- amorphous SiO$_{2}$ film surface with an areal OH density of 4.1/nm², reaction WF6 → WF5* + F* at a full inhibitor layer of (dimethylamino)trimethylsilane (bound by SiMe3(NMe2) + H* → SiC3H9* + C2H7N; 2.8 per nm²), less one molecule per cell,, supercell area of 1.45 nm²: r²SCAN+rVV10 (remark: an unconfirmed saddle; one patch of a glass that a learned potential made; the slab has a lower form) reacting W-O distance at the transition state 1.93 angstrom, reacting F-Si distance at the transition state 1.66 angstrom, reacting W-F distance at the transition state 2.30 angstrom, reacting O-Si distance at the transition state 2.27 angstrom